DFT results

Crystal  Space group  Theory  Result
NaZn4Sb3  P63/mmc  r²SCAN  d_NN(Zn–Zn) 2.46 angstrom; nearest-neighbour Zn–Sb distance 2.59 angstrom; nearest-neighbour Na–Sb distance 3.26 angstrom
Fe2Pd6Sb  Fmmm  r²SCAN  V_zz(Fe) 1.61 ×10²¹ V/m²; η_Q(Fe) 0.80; V_zz(Sb) -2.99 ×10²¹ V/m²; η_Q(Sb) 0.52; Sb NQCC (absolute value) 39.2 MHz; highest NQR transition frequency for Sb 11.2 MHz
VW2Si6  C222  r²SCAN  resistivity–mean free path product along the worst axis 55.0 ×10⁻¹⁶ Ω m²
V2AlC  R-3m  r²SCAN  mean atomic volume 12.1 Å³/atom
CaPuI6  R-3  r2SCAN+rVV10 shifted to the HSE06 gap  calculated onset energy in excess of the band gap E_g 0.01 eV; photon energy at which the direct absorption coefficient reaches 10 μm⁻¹ 1.38 eV; direct optical absorption coefficient α at λ = 589 nm 10 per μm; limiting efficiency of a 0.5-micrometre-thick solar cell based on the direct absorption spectrum 32.7 %
PtGaSi  F-43m  r²SCAN  average atomic basin volume of platinum from Bader analysis 23.1 Å³; average atomic basin volume of gallium from Bader analysis 12.8 Å³; average atomic basin volume of silicon from Bader analysis 14.1 Å³
In2GaSnSe6  C2/c  r2SCAN+rVV10  V_zz(In) -9.27 ×10²¹ V/m²; η_Q(In) 0.43; In NQCC (absolute value) 173 MHz; highest NQR transition frequency for In 28.4 MHz; V_zz(Ga) 4.02 ×10²¹ V/m²; η_Q(Ga) 0.98
BiB3O6  Pca21  r²SCAN  bismuth 6s occupation number per atom 1.9; Bi 6s-band center vs. VBM (occupied states) -8.23 eV; bismuth 6p occupation number per atom 1.2; Bi 6p-band center vs. VBM (occupied states) -3.78 eV; boron 2p occupation number per atom 1.1; B 2p-band center vs. VBM (occupied states) -6.06 eV